Q: What does r2SCAN give for hydrogen solute at the Σ9 (221)[11̄0] coincidence-site-lattice symmetric tilt boundary in bcc tungsten (one segregated atom for every 0.90 nm² of boundary) (remark: this method missed its lab check)?
A: The ΔE_seg for the lowest-energy segregation site, bulk W interstitial reference (negative = attractive) is -0.96 eV.